Calculations on ordered W0.2Mo0.8Te0.8Se1.2 (#8) with PBEsol, of the electrons alone, at long wavelengths yield a refractive index of 3.822 and a Δn of 1.336.
With r²SCAN, of the electrons alone, at long wavelengths, we obtain for LiV2ReO9 (#3) a refractive index of 1.889 and a Δn of 0.317.
Calculations on RuSbAs (Pmn21) with r²SCAN, of the electrons alone, at long wavelengths yield a refractive index of 4.608 and a Δn of 0.754.
With r²SCAN, of the electrons alone, at long wavelengths, we obtain for pyrochlore Lu2Sn2O7 a refractive index of 2.016 and a Δn of 0.000.
Calculations on RbTlI2Br2 (#107) with r²SCAN, of the electrons alone yield a refractive index of 2.060.
Calculations on K2NaCl3 (#65) with r²SCAN, of the electrons alone, at long wavelengths yield a refractive index of 1.514 and a Δn of 0.002.
Calculations on zincblende GeC with r²SCAN, of the electrons alone yield a refractive index of 2.747 and a Δn of 0.000.
Calculations on BaHf(BO3)2 (#167) with r²SCAN, of the electrons alone, at long wavelengths yield a refractive index of 1.787 and a Δn of 0.129.
Calculations on FrMgF3 (Pm-3m) with r²SCAN, of the electrons alone, at long wavelengths yield a refractive index of 1.580 and a Δn of 0.000.
Calculations on beta-AgBiSe2 with r²SCAN, of the electrons alone, at long wavelengths yield a refractive index of 4.321 and a Δn of 0.489.
Calculations on BaLaAgTe3 (#63) with r²SCAN, of the electrons alone, at long wavelengths yield a refractive index of 2.719 and a Δn of 0.141.
Calculations on CuAsP (#14) with r²SCAN, of the electrons alone, at long wavelengths yield a refractive index of 4.010 and a Δn of 0.221.
Calculations on Ca2Ti3O8 (#12) with r²SCAN, of the electrons alone, at long wavelengths yield a refractive index of 2.109 and a Δn of 0.324.
With r²SCAN, of the electrons alone, at long wavelengths, we obtain for Li10Sc3TeBr17 (#120) a refractive index of 1.912 and a Δn of 0.116.
With r²SCAN, of the electrons alone, at long wavelengths, we obtain for Tl2HgBr4 (#123) a refractive index of 2.322 and a Δn of 0.129.
With r²SCAN, of the electrons alone, at long wavelengths, we obtain for NaIn(OH)4 (#1) a refractive index of 1.634 and a Δn of 0.048.